| formula | symmetry | system | method | remark | result |
|---|---|---|---|---|---|
| Sr2IrZn | Amm2 | - | r2SCAN+rVV10 | - | formation energy per atom -0.26 eV per atom |
| (010) Ti8Si surface | C2/m | - | DFT-PBEsol | - | surface energy per unit area 2.06 J/m² |
| Y3NiSi3 | Imm2 | - | DFT-r2SCAN | the magnetic order is undecided | max. atomic moment 0.11 μB; Js 0.06 T; magnitude of the spin polarisation of the Fermi-level density of states 20 % |
| GdRh3 | Pm-3m | - | DFT-r2SCAN | with most of the surface rearranged | elongation of the Wulff shape 1; particle flatness (Wulff model) 1; percentage area of the main crystallographic form in the equilibrium habit 53 %; area-weighted mean surface energy from the Wulff construction 1.676 J/m²; nanoparticle formation energy (size 5 nm) -0.243 eV per atom; Wulff crystal sphericity 0.98 |
| (001) LaAu surface | Pnma | - | DFT-r2SCAN | - | work function φ 2.84 eV |
| Ag2SeO4 | Fddd | - | DFT-r2SCAN | - | net magnetization 0.00 μB per atom |
| La32AsN31 | Pm-3m | - | DFT-HSE06 | - | calculated Eg 0.58 eV |
| Zr3ON | R3c | no spin | DFT-r2SCAN | - | ρ_calc 7.00 g/cm^3; cohesive energy Ec 6.89 eV per atom; density of states at the Fermi level 0.489 per eV per atom |
| ScGeSe3 | Cmc21 | - | r2SCAN+rVV10 | - | cell volume per atom 23.9 Å3/atom |
| Co2PtNb4Se12 | C2/m | - | r2SCAN+rVV10 | - | compression modulus 40 GPa |
| Y3Ag4Al4 | Immm | - | DFT-r2SCAN | - | ρ_calc 5.88 g/cm^3; E_compound − E_competing phases 57 meV atom⁻¹; cohesive energy Ec 3.87 eV per atom; density of states at the Fermi level 0.48 per eV per atom |
| GdCo2Ni2B | Cmmm | - | DFT-r2SCAN | - | ρ_calc 8.96 g/cm^3; E_compound − E_competing phases 39 meV atom⁻¹; cohesive energy Ec 5.13 eV per atom; density of states at the Fermi level 0.66 per eV per atom |
| ScIrGe | Pnma | - | r2SCAN+rVV10 | - | net magnetization 0.00 μB per atom |
| Mg5Nb4O15 | P-3c1 | - | DFT-r2SCAN | - | cell volume per atom 11.1 Å3/atom |
| spinel CoMn2O4 | - | - | DFT-r2SCAN | - | compression modulus 154 GPa |
| LiNiNbO4 | P4322 | - | r2SCAN+U | - | ρ_calc 4.87 g/cm^3; E_compound − E_competing phases 45 meV atom⁻¹ |
| Ti2TaO6 | P42/mnm | - | DFT-r2SCAN | the magnetic order is undecided | net magnetization 0.11 μB per atom |
| Zr2O(PO4)2 | Cmce | - | a fit to the RPA's screening (on r2SCAN's bands) | - | inverse screening length μ 1.35 Å⁻¹ |
| Cu3MgV4O14 | P1 | - | r2SCAN+U | - | cell volume per atom 13.4 Å3/atom |
| (110) La3Lu2Ga3O12 garnet surface | - | - | DFT-r2SCAN | perhaps lowered by a distortion | surface energy per unit area 1.75 J/m² |
| PaSbO5 | Cmce | - | DFT-r2SCAN | - | modulus of rigidity 76 GPa; Young's modulus 190 GPa |
| TaNb2O7F | Cmm2 | non-spin-polarized | DFT-HSE06 | - | cell volume per atom 12.1 Å3/atom |
| Ba2LaTaO6 | C2/m | - | DFT-HSE06 | - | calculated Eg 5.11 eV |
| Zn2Ga2O5 | R3m | - | DFT-r2SCAN | - | net magnetization 0.00 μB per atom |